{"compound": "ScLaS2", "space_group": "R-3m, rhombohedral", "system": "using the LaYS2 cell parameters", "method": "HSE06", "density of states within about 0.2 eV of the Fermi level [states/eV per atom]": 0.426, "mean Fermi velocity [10⁵ m/s]": 6.029}